crystal; method; remark; result
fcc copper (111)/trigonal BaMg2P2 (0001); r²SCAN+rVV10 with HSE06 band edges; this method failed a lab check: a barrier's change between two metals on one substrate; "n-type Schottky barrier 0.35 eV; p-type Schottky barrier 1.40 eV"
a-Ga0.6Zr0.4O1.7 on a silicon substrate; r²SCAN; "a learned potential made the glass; this method failed its lab check"; "insulator density 5.076 g/cm³; optical permittivity of the dielectric 3.842"